First-principles data

According to DFT-r2SCAN, sulfur substituted for silicon at the (103)[010] symmetrical tilt grain boundary in C11b-structured WSi₂ (preferred segregation site, areal solute density 1/1.00 nm⁻²) has a shortest S-W distance from the solute of 2.49 Å, a shortest S-Si distance from the solute of 2.54 Å, a Bader charge of the S solute of -0.91 e and a Voronoi volume of the S solute of 13.8 Å3.
According to DFT-r2SCAN, S substituting for Si at the coincidence interface of tetragonal WSi₂(110) with N-terminated TiN(111) (lowest-energy site, one solute atom per 0.71 nm², 4:9 surface unit cell match, twist angle 0.2°, TiN strain 1.2% and 0.4%) (remark: an idealized interface, with no sites tried inside the TiN) has a shortest S-W distance from the solute of 2.54 Å, a shortest S-Si distance from the solute of 2.60 Å, a Bader charge of the S solute of -0.83 e and a Voronoi volume of the S solute of 16.5 Å3.